1. Hf₄VSn₃ (I4/mcm, No. 140): r²SCAN magnitude of ms(V) with SOC 1.91 Bohr magnetons
2. orthorhombic LuMnO₃: r²SCAN+U number of electrons in occupied 5d states per Lu atom 1.2, centre of gravity of the occupied Lu 5d states with respect to the top of the valence band -4.55 eV, number of electrons in occupied 4f states per Lu atom 14, centre of gravity of the occupied Lu 4f states with respect to the top of the valence band -3.53 eV, number of electrons in occupied 3d states per Mn atom 4.9, centre of gravity of the occupied Mn 3d states with respect to the top of the valence band -4.30 eV
3. C₇H₁₀B₂O₅ (P1̄, No. 2): r²SCAN+rVV10 energy separation ΔE to the next valence band 0.01 eV
4. KNd₃Te₈ (P2₁/c, No. 14): r²SCAN+rVV10 energy separation ΔE to the next valence band 0.00 eV
5. Zn₂GeSe₄ (I4̄, No. 82): r²SCAN Vzz(Ge) -0.031 ×10²¹ V/m², EFG asymmetry (Ge) 0.00, Ge quadrupolar coupling constant CQ (absolute value) 0.147 MHz, highest zero-field quadrupole resonance frequency of the Ge nuclei 0.025 MHz, Vzz(Se) 29.3 ×10²¹ V/m², EFG asymmetry (Se) 0.61
6. Sr2Rh2Al (C2/c): r²SCAN C_abs/V of a small sphere in water (400–700 nm) 19 μm²/μm³, C_abs/V of a small sphere in water (700–1350 nm) 7.1 μm²/μm³
7. BaAg₂VSeS₃ (P1, No. 1): r²SCAN electronic density of states at the Fermi level N(EF) 0.096 per eV per atom
8. Hf₄V₃Mn₅ (Amm2, No. 38): r²SCAN N_5d(EF) of Hf in states/(eV·Hf atom) 0.40, N_3d(EF) of V in states/(eV·V atom) 0.47, N_3d(EF) of Mn in states/(eV·Mn atom) 0.50
9. ZnFe2(AsO4)2(OH)2 (P21/c): r²SCAN+U second-order elastic constant C11 208 GPa, second-order elastic constant C12 57.4 GPa, second-order elastic constant C13 89.1 GPa, second-order elastic constant C22 159 GPa, second-order elastic constant C23 55.3 GPa, second-order elastic constant C33 142 GPa
10. Rb2AgCrSe4 (Fddd): r²SCAN+rVV10 shortest Cr–Se distance 2.29 angstrom, shortest Ag–Se distance 2.60 angstrom, shortest Rb–Se distance 3.43 angstrom
11. Cs2Ga6Ge3Te14 (P-3m1): r²SCAN with spin–orbit coupling SOC-induced valence-band spin splitting 0.00 meV, valence-band spin-splitting coefficient α 0.00 eV Å, spin-splitting energy ΔE (CB) 0.00 meV, spin-splitting coefficient αCB 0.00 eV Å
12. Ba₃Rh₂MoO₉ (P6₃/mmc, No. 194): r²SCAN second-order elastic constant C11 234 GPa, second-order elastic constant C12 93.8 GPa, second-order elastic constant C13 99.0 GPa, second-order elastic constant C33 250 GPa, second-order elastic constant C44 51.9 GPa
13. Cu3Al2 (R-3m): r²SCAN average Bader volume of Cu 15.3 Å^3, average Bader volume of Al 8.5 Å^3
14. Hf₂NbC₃ (P3̄m1, No. 164): r²SCAN N_5d(EF) of Hf in states/(eV·Hf atom) 0.16, N_4d(EF) of Nb in states/(eV·Nb atom) 0.63, N_2p(EF) of C in states/(eV·C atom) 0.16
15. baddeleyite-type ScOF: r²SCAN bulk/shear modulus ratio 2.26, longitudinal speed of sound 8.00 km/s, shear-wave speed cs 4.23 km/s, average speed of sound 4.72 km/s, Debye temperature 624 K, glass limit of κ_lat 1.8 W/mK
16. CmHP₄O₁₂ (P1̄, No. 2): r²SCAN μCm 6.46 Bohr magnetons